Computed values

* hexagonal WO3 (P6/mmm), at 8 GPa: DFT-PBE (remark: doubtful: it includes the strain energy of another functional's geometry) enthalpy relative to the P4/ncc structure 115.5 meV/atom